First-principles data

DFT (PBEsol) predicts that SrCuSb (strontium copper antimonide) (space group P63/mmc) has a density of states within about 0.2 eV of the Fermi level of 0.191 states/eV per atom. DFT-LDA gives PbBeZn2Te4 (lead beryllium zinc telluride) (space group P3m1) a hole mass (harmonic mean over directions) of 0.316 m_e. DFT (PBEsol) gives AgAu3Sb (space group C2/c) a bulk modulus of 129 GPa. N12 predicts that the Fe-Co-Pd compound Fe3Co3Pd2 (space group Fmmm) has a magnetic moment of 1.68 μB per atom. hybrid DFT (HSE06) predicts that Ge3Sb2Se3Te3 (space group R3m) (remark: doubtful: it includes the strain energy of another functional's geometry) has a formation energy of -0.10 eV per atom. DFT (PBEsol) predicts that SrCa2As2 (strontium calcium arsenide) (space group P-3m1) (remark: without LO-TO splitting) has a highest zone-center phonon of 216 cm⁻¹. M11 predicts that In2Zn4AsPN8 (space group Pm) has a theoretical band gap of 8.15 eV. DFT (r2SCAN) gives IrCr2SbO8 (space group Cmmm) (remark: doubtful) a density of 7.186 g/cm³, a mean distance to the nearest neighbour of 1.956 Å, a lattice constant a of 6.368 Å, a lattice constant b of 6.453 Å, a lattice constant c of 6.141 Å and a mean distance from the Sb site to its 6 nearest neighbours of 1.986 Å.